First-principles data

- tetragonal ScRuLa2O6 (P4/mmm), at 3 GPa: DFT (PBEsol) atomic volume 12.3 Å^3/atom
- ThCu4Al8 (I4/mmm): DFT (PBEsol) density of states within about 0.4 eV of the Fermi energy 0.398 states/eV per atom, arithmetic mean of the Voigt and Reuss shear moduli 55.35 GPa, VRH-averaged elastic modulus E 142.6 GPa, elastic stiffness coefficient c11 198.4 GPa, elastic stiffness coefficient c12 70.19 GPa, elastic stiffness coefficient c13 73.73 GPa
- monoclinic Al2Ga2SiO8 (Cm): r2SCAN meta-GGA atomic volume 10.0 Å^3/atom
- trigonal In6NP3Sb2 (P3m1), -1.6% uniaxial strain along [1-100]: PET-OMat-S (machine-learned potential) total energy per atom referenced to zero strain 1.150 meV per atom, uniaxial stress (+ tensile, − compressive) -0.837 GPa